Ba3HfTi2O9 (No. 25)
functional: GGA-PBE
formation energy: -3.22 eV/atom

SnSi6C7 (No. 160)
functional: GGA-PBEsol
formation energy: -0.04 eV/atom

Sr2BiNbO6 (No. 25)
functional: MACE-MPA-0 (machine-learned potential)
formation energy: -2.51 eV/atom

Mg2SnHfO6 (No. 146)
functional: DFT-LDA
remark: doubtful: it includes the strain energy of another functional's geometry
formation energy: -2.96 eV/atom

Hf5TiN6 (No. 123)
functional: GGA-PBE
remark: doubtful: it includes the strain energy of another functional's geometry
formation energy: -1.81 eV/atom

MgZn2S2Se (No. 156)
functional: GGA-PBEsol
formation energy: -0.99 eV/atom

Bi2Te2S (No. 160)
functional: PET-OMat-S (machine-learned potential)
remark: doubtful: it includes the strain energy of another functional's geometry
formation energy: -0.21 eV/atom

As8Se3S (No. 156)
functional: MACE-MPA-0 (machine-learned potential)
remark: doubtful: it includes the strain energy of another functional's geometry
formation energy: 0.00 eV/atom

ZrMoSi (No. 189)
functional: TPSS
remark: doubtful: it includes the strain energy of another functional's geometry
formation energy: -0.68 eV/atom

Ga5AlN6 (No. 156)
functional: GGA-PBEsol
formation energy: -0.73 eV/atom

Ga5InN6 (No. 146)
functional: MACE-MPA-0 (machine-learned potential)
formation energy: -0.42 eV/atom

Rh3AgB4 (No. 25)
functional: GGA-PBE
formation energy: 0.03 eV/atom

BaSr2Hf3O9 (No. 164)
functional: GGA-PBEsol
formation energy: -3.49 eV/atom

PtSSe (No. 186)
functional: PET-OMat-S (machine-learned potential)
remark: doubtful: it includes the strain energy of another functional's geometry
formation energy: 0.12 eV/atom

Li2ZrTeO6 (No. 146)
functional: DFT-LDA
remark: doubtful: it includes the strain energy of another functional's geometry
formation energy: -2.48 eV/atom

LaMn4Al8 (No. 139)
functional: GGA-PBE
formation energy: -0.31 eV/atom